Calculated properties

Q: What does rev-vdW-DF2 give for a parallel-aligned GaSe homobilayer halfway along the AbbA BccB to AbbA CaaC switching pathway (compressed along the stacking direction at 4 GPa, stacking written bottom first, anions in caps) (remark: not checked against measurements; sensitive to the choice of valence shells)?
A: The energy (enthalpy) relative to AbbA BccB stacking is 49.79 meV per unit cell and the interlayer spacing between the facing atomic planes is 2.862 Å.

Task: estimate the r2SCAN+rVV10 result for a parallel-aligned GaS homobilayer halfway along the AbbA BccB to AbbA CaaC switching pathway (compressed along the stacking direction at 1 GPa, stacking written bottom first, anions in caps) (remark: not checked against measurements).
Answer: energy (enthalpy) relative to AbbA BccB stacking 20.61 meV per unit cell and interlayer spacing between the facing atomic planes 3.133 Å